Simulation summary

Ca4Au3Sb (space group I4/mmm), neutral Ca vacancy, 32-atom cell, from the pure elements | DFT-HSE06 (remark: doubtful: it includes the strain energy of another functional's geometry) | ΔE_f 1.9 eV
Ta₄Nb₃C₇ (space group R-3m) | DFT-PBEsol | formation energy -0.7 eV per atom
nickel tantalate (space group P4₂/mnm), Sn substituting for Ni, site fraction 1/4 | DFT-PBEsol | net spin magnetisation per cell 4 Bohr magnetons | largest local magnetic moment (spin contribution) 1.296 Bohr magnetons
PrAu2In (space group Fm-3m), (110) surface, 5.0 Å film | DFT-PBEsol | net magnetization 0.6 Bohr magnetons per atom
HgZn₇Se₈ (space group Pm) | GW (G₀W₀@HSE06) | theoretical widest band gap in the vicinity of the Fermi level 2.031 eV | theoretical energy gap between occupied and unoccupied states 2.031 eV
KIn₂ClBr₂ (space group I4/mmm), Rb substituting for K, site fraction 1/5 | DFT-r2SCAN | theoretical widest band gap in the vicinity of the Fermi level 1.909 eV | theoretical energy gap between occupied and unoccupied states 1.909 eV
Hf₅Co₂Sb (space group Fmmm), Mo substituting for Hf (3-fold site), site fraction 1/20 | DFT-PBEsol (remark: doubtful: it relaxed to a cell whose proportions differ from the given one's by over 8%) | DOS within ~0.4 eV of E_F 1.014 states/eV per atom
ZrRh₆Al (space group P4/mmm) | DFT-r2SCAN | DOS within ~0.4 eV of E_F 0.803 states/eV per atom